Simulation summary

According to GGA-PBE, La<sub>4</sub>S<sub>5</sub>O [#8] (remark: without LO-TO splitting) has a top zone-centre optical mode of 432 cm^-1.
According to PET-OMAD-S (machine-learned potential), Al<sub>4</sub>MoTi [#12] (remark: without LO-TO splitting) has a top zone-centre optical mode of 419 cm^-1.
At the GGA-PBEsol level, In<sub>3</sub>PAs<sub>2</sub> [#44] (remark: without LO-TO splitting) shows a top zone-centre optical mode of 305 cm^-1.
According to PET-OMat-S (machine-learned potential), Cd5S3Te2 [I-4m2] (remark: without LO-TO splitting) has a top zone-centre optical mode of 252 cm^-1.
According to PET-OMAD-S (machine-learned potential), PtPdSi2 [P21/m] (remark: without LO-TO splitting) has a top zone-centre optical mode of 392 cm^-1.
According to PBE+D3, Bi<sub>2</sub>Sb<sub>2</sub>Se<sub>3</sub>Te<sub>3</sub> [#12] (remark: without LO-TO splitting) has a top zone-centre optical mode of 175 cm^-1.
According to MACE-MPA-0 (machine-learned potential), HfZr2N3 [P-3m1] (remark: without LO-TO splitting) has a top zone-centre optical mode of 481 cm^-1.
At the MACE-MPA-0 (machine-learned potential) level, ZnCu<sub>3</sub>Ce<sub>2</sub> [#8] (remark: without LO-TO splitting) shows a top zone-centre optical mode of 168 cm^-1.